First-principles data

HISS run on V_Mo near the a-HfO2/1L-MoS2 interface, depth 3.0 Å in the MoS2 monolayer from interface 1, 6 S neighbours (remark: one site in one model; one charge is only metastable; includes a wider rearrangement of the stack; the carrier is trapped on other atoms nearby; not converged with the cell's size; the same calculation in HSE06 missed its lab check) finished: CTL (+4/+3) referenced to the VBM of single-layer MoS2 = -0.03 eV
HSE06+D3(BJ) run on V_O near the interface of amorphous Al2O3 deposited on monolayer MoS2, within a-Al2O3, 2.8 Å beyond interface 2, first shell of 3 Al (remark: one site in one model; one charge is only metastable; a nearby site is lower; a lower state of another sort isn't counted; includes a wider rearrangement of the stack; a lower structure may be missing; this method missed its lab check) finished: CTL (+2/+1) referenced to the VBM of single-layer MoS2 = 2.43 eV, ε(+2/+1) below the CBM of monolayer MoS2 = -0.31 eV, trap energy ET − EV for the +2/+1 transition, with respect to the a-Al2O3 valence band = 3.43 eV, Ec − E(+2/+1), amorphous Al2O3 = 2.01 eV